First-principles data

compound, case, theory, remark, C_Q(⁶⁷Zn) [MHz], ηQ
amorphous indium-zinc oxide (1:2 In:Zn), "Zn atom (bonded to 4 O; 2.87 Å from the defect) at interstitial H (charge +1; as a hydroxyl; nearest metals Zn at 2.2 Å, In at 2.5 Å, In at 2.7 Å, Zn at 2.8 Å and Zn at 2.9 Å)", r²SCAN, such values missed their lab check; a learned potential made the glass, 21.3, 0.65